We ran rev-vdW-DF2 on adsorbed RhF6 on Rh(111) with preadsorbed O at 9.9 atoms/nm² (slab area 1.01 × 10⁻¹⁴ cm² per cell) (remark: the layer rearranges into a higher form than its reference, and a lower one may exist; the search may have missed a lower arrangement of the layer) and found that its shortest bond from adsorbate F to surface Rh is 2.07 Å and its longest Rh-F bond length within the adsorbate is 2.00 Å.